Calculated properties

We ran PBE+U on cobalt vanadium rhodium oxide (CoVRhO4) (Imma, #74) and found that its largest spin moment on one atom is 2.660 μB.